Computed values

bare β-Si3N4(0001), N atom (in C10H29N5Ta; bonded to 2 C and Ta, and to Si of the surface; N-C 1.50 to 1.51 Å, N-Ta 2.25 Å, N-surface Si 1.84 Å) of reacted Ta(NMe2)5 (split into C8H23N4Ta (on N and Si), H (on N) and C2H6N (on Si)), coverage 0.67 per nm²
functional: r2SCAN+rVV10
remark: the surface is metastable, as it has a lower form; other products may be lower
z coordinate relative to the highest non-hydrogen atom of the slab without adsorbate: 1.4 Å

Ir(111)-(2×2)-O (θ = 1/4, fcc sites), Cl atom (in Cl4Mo; bonded to Mo, and to Ir of the surface; Cl-Mo 2.81 Å, Cl-surface Ir 2.40 Å) of reacted MoCl5 (split into Cl4Mo (on Ir and O) and Cl (on Ir)), areal coverage of 0.98 per square nanometer
functional: r2SCAN+rVV10
remark: other products may be lower
z coordinate relative to the highest non-hydrogen atom of the slab without adsorbate: 1.2 Å